Calculations on the (112̄0) facet of hexagonal AsBa₄CuS₃ (space group No. 194) with DFT (r2SCAN) yield a surface energy of 0.72 J/m².
With r²SCAN+U+rVV10, we obtain for monoclinic MnO₅S (space group No. 15) a density of 3.64 g/cm³ and an energy above competing phases of 102 meV/atom.
With r²SCAN+DMFT at 1000 K with a fixed double counting and with a U on the anions, paramagnetic, from the conductivity under 0.5 eV, we obtain for rhombohedral O₆Ti₃V (space group No. 148) (double counting: fixed, kelvin: 1000, wavelength: 633) a plasma energy of the conductivity under 0.5 eV by DMFT of 2.07 eV.
With DFT (r2SCAN), we obtain for TlCoFe2Te3 (space group P21/m) a calculated band gap of 0.00 eV.
With DFT (r2SCAN), we obtain for Fe4CoAs4 (space group I4/m) a volume of 15.6 Å³ per atom.
Calculations on orthorhombic AuCa₂Ni (space group No. 38) (compare: mixture) with BEEF-vdW against the same mixture relaxed again yield an energy in BEEF-vdW above the mixture of its competing phases of 50 meV per atom.
Calculations on K2FeAlO4 (space group Pca21) with r²SCAN+U yield a bulk modulus of 65 GPa.
Calculations on Cs15Ca16CrI16Br32 (space group Cm) with r²SCAN0 yield a volume of 39.3 Å³ per atom.
With DFT (r2SCAN), we obtain for orthorhombic AgMoS₄Ta (space group No. 63) a volume of 19.4 Å³ per atom.
Calculations on trigonal C₉GdHf₁₆N₃₆Ta (space group No. 156) with DFT (r2SCAN) yield a volume of 12.4 Å³ per atom.
Calculations on triclinic In₂O₅Si (space group No. 2) with the study of doping limits (r²SCAN, against HSE06's band edges) yield a n-type doping limit below the conduction-band bottom of -0.85 eV and a p-type doping limit above the valence-band top of 1.26 eV.
With r²SCAN+D4, we obtain for orthorhombic FrN₄PRaSi (space group No. 36) a bulk modulus of 52 GPa.
With DFT (r2SCAN), we obtain for orthorhombic NbO₇Y₃ (space group No. 20) a volume of 13.3 Å³ per atom.
With hybrid DFT (HSE06), we obtain for monoclinic IO₅Ta (space group No. 6) a calculated least direct gap of 3.57 eV.
Calculations on tetragonal Co₂CuFe₉ (space group No. 123) with DFT (r2SCAN) yield a formation energy of -0.05 eV per atom.
Calculations on hexagonal AsCuSr₂Te (space group No. 194) with DFT (r2SCAN) yield a shear modulus of 34 GPa and a Young's modulus of 83 GPa.